Q: What does r²SCAN+rVV10 give for non-crystalline In–Se (6 at.% In and 94 at.% Se) (remark: a learned potential made the glass; this method failed its lab check; its conductivities tend to be low)?
A: The AF thermal conductivity at 600 K is 0.134 W/m-K.

Task: estimate the r²SCAN+rVV10 result for non-crystalline HfAlOx (Hf:Al = 70:30) (remark: a learned potential made the glass).
Answer: average Born effective charge of Al 3.04 e, average Born effective charge of Hf 4.85 e and average Born effective charge of O -2.34 e

Q: What does r²SCAN+rVV10 give for non-crystalline Si-Zr-B-O-N (cation ratio Si:Zr:B = 69:24:7, N/(N+O) = 0.5) (remark: a learned potential made the glass)?
A: The high-frequency dielectric constant is 3.77 and the static dielectric constant (electronic + ionic) is 9.92.

Q: What does r²SCAN+rVV10 give for amorphous Sb21Ag15Te56Se8 (remark: a learned potential made the glass; its conductivities tend to be high)?
A: The Cahill minimum lattice thermal conductivity at 300 K is 0.27 W/m-K, the high-temperature minimum thermal conductivity (Cahill model) is 0.28 W/m-K, the longitudinal sound velocity is 2.46 km/s and the vT is 1.25 km/s.

Q: What does r²SCAN give for non-crystalline Ta–N (71 at.% Ta and 29 at.% N) (remark: a learned potential made the glass; some cells are partly ordered)?
A: The Kubo-Greenwood dc resistivity at T = 300 K is 217 μΩ cm.

Q: What does r²SCAN+rVV10 give for amorphous Ge33Se59Te8 (remark: a learned potential made the glass)?
A: The high-frequency dielectric constant is 7.07 and the static dielectric constant (electronic + ionic) is 11.4.

Q: What does r²SCAN with HSE06's shift give for amorphous La22Ta22Te56 oxide (remark: a learned potential made the glass)?
A: The calculated Eg (Tauc) is 3.885 eV and the RI at 633 nm is 2.097.

Q: What does r²SCAN+rVV10 give for non-crystalline AlHfTiOx (Al:Hf:Ti = 56:39:5) (remark: a learned potential made the glass)?
A: The high-frequency dielectric constant is 3.62 and the static dielectric constant (electronic + ionic) is 13.5.